Simulation summary

According to hybrid DFT (HSE06), the (100) orthorhombic Ni₂Fe₃ surface (#53) (t_film = 8.0 Å) (remark: doubtful: the cells may be in different spin or electronic states, so their differences needn't come from the stated change) has a density of states within about 0.2 eV of the Fermi level of 0.426 states/eV per atom, a spin polarisation near the Fermi level of -43.65 % and a largest spin moment on one atom of 3.242 μB.

According to BEEF-vdW, orthorhombic Ni₃PdCo (#44) has a magnetic moment of 0.80 μB per atom.

According to DFT-PBEsol, tetragonal Mg₂STe (#122) has an elastic constant C44 of 22.02 GPa, a Poisson's ratio (Hill average) of 0.358, a longitudinal speed of sound in a polycrystal of 4.556 km/s, a transverse speed of sound in a polycrystal of 2.140 km/s and an elastic Debye temperature of 237.9 K.

At the DFT (r2SCAN) level, Hf_Fe in rhombohedral bismuth ferrite (#161) (site fraction 1/6) shows a net spin moment of the cell of 4.023 μB and a largest spin moment on one atom of 3.899 μB.

At the DFT (r2SCAN) level, rhombohedral Al₃Cu₃Ag (#160) shows a density of states within about 0.4 eV of the Fermi level of 0.274 states/eV per atom.

According to DFT-PBEsol, the (001) monoclinic Al₂Zn₂Au₅ surface (#12) (t_film = 20.7 Å) (remark: doubtful: the cells may differ in a second way, such as a distortion that only some of them made, so their differences needn't come from the stated change) has a surface energy of 0.83 J/m².

According to DFT (r2SCAN), hexagonal CoFeSi (#189) has a density of states within about 0.4 eV of the Fermi level of 0.491 states/eV per atom, a spin polarisation near the Fermi level of -58.15 % and a largest spin moment on one atom of 2.602 μB.

At the DFT (LDA) level, the (11-20) trigonal WAlLaO₆ surface (#149) (t_film = 10.1 Å) shows an electron affinity of 4.54 eV.

At the hybrid DFT (HSE06) level, monoclinic In₄SrBaP₄ (#10) shows a computed band gap of 0.69 eV.

According to r²SCAN+D4+SOC, orthorhombic LiRbCl₂ (#63) (remark: doubtful: it includes the strain energy of another functional's geometry) has a formation energy of -2.19 eV per atom.

According to DFT-PBEsol, the (11-20) surface of BaCo2F6 (P-31m) (10.6 Å film) has a magnetic moment of 0.67 μB per atom.

According to SOGGA, a thin (010)-oriented layer of Sn₃Pd₂RhYLa₂ (approximately 13 Å in thickness, {10-10}-oriented with respect to the parent hexagonal axes) has a work function of 2.72 eV.